{"compound": "Sn4GeTe5", "space_group": "I4", "method": "r2SCAN", "non-SOC r2SCAN band gap [eV]": 0.48}
{"compound": "PbAl₂O₄", "space_group": "Ama2", "method": "r2SCAN", "non-SOC r2SCAN band gap [eV]": 4.48}